With DFT (r2SCAN), we obtain for wurtzite GaN doped with Ca on 18.8% of cation sites and charge-compensated by vacancies on 6.25% of the N sites (fully relaxed, single Ga39Ca9N45 SQS) (remark: the same calculation in r2SCAN+rVV10 missed its lab check) an optical dielectric constant normal to the c-axis of 6.04 and an ε∞ parallel to c of 6.12.
Calculations on Sc-substituted wurtzite Zn0.67Mg0.33O (cation-site fraction 8.33%) with compensating cation vacancies (cation-site fraction 4.17%) (fully relaxed, single Zn26Mg16Sc4O48 SQS) with hybrid DFT (HSE06) (remark: the same calculation in r2SCAN+rVV10 missed its lab check) yield an optical dielectric constant normal to the c-axis of 3.29 and an ε∞ parallel to c of 3.35.
Calculations on wurtzite GaN co-doped with Be (4.17% of cation sites) and Hf (4.17% of cation sites) (fully relaxed, single Ga44Be2Hf2N48 SQS) with r²SCAN+rVV10 (remark: this method missed its lab check) yield an optical dielectric constant normal to the c-axis of 5.44 and an ε∞ parallel to c of 5.62.
With hybrid DFT (HSE06), we obtain for wurtzite AlN co-doped with Sr (25% of cation sites) and Ge (25% of cation sites) (fully relaxed, single Al24Sr12Ge12N48 SQS) (remark: the same calculation in r2SCAN+rVV10 missed its lab check) an optical dielectric constant normal to the c-axis of 4.85 and an ε∞ parallel to c of 4.92.
With DFT (LDA), we obtain for wurtzite ZnO co-doped with Na (25% of cation sites) and Al (25% of cation sites) (fully relaxed, single Zn24Na12Al12O48 SQS) (remark: the same calculation in r2SCAN+rVV10 missed its lab check) an optical dielectric constant normal to the c-axis of 3.79 and an ε∞ parallel to c of 3.86.